Calculated properties

With HSE06 on r2SCAN geometries, we obtain for an O atom (bonded to 1 In and 2 Ga; 2.89 Å from the defect) at an O vacancy holding two H (charge 0; as two H on metals; the missing O was bonded to 1 In, 1 Ga and 1 Zn; nearest metals Ga at 1.7 Å, Zn at 1.8 Å, In at 2.7 Å, Zn at 2.8 Å and In at 3.5 Å) in low-density a-InGaZnO4 model with ρ = 5.24 g·cm⁻³ (remark: such values missed their lab check; a learned potential made the glass) a ¹⁷O NMR quadrupolar coupling parameter C_Q of 5.35 MHz.